Computed values

Y-Zn-In compound Y10ZnIn (space group No. 139); GGA-PBEsol; mean density of states in a window of roughly ±0.4 eV centred on EF 1.332 states/eV per atom; G_Hill 24.69 GPa; Young's modulus E in the Hill approximation 62.74 GPa; highest Γ-point phonon frequency of the simulation cell 164.8 1/cm; excess enthalpy over a mechanical mixture of P4/mmm Y5Zn and P4/mmm Y5In 11.79 meV per atom; isotropic Poisson ratio (VRH) 0.271
Sr5LaMg2Ag4 (space group I4/mmm); LDA+U; mean density of states in a window of roughly ±0.4 eV centred on EF 0.781 states/eV per atom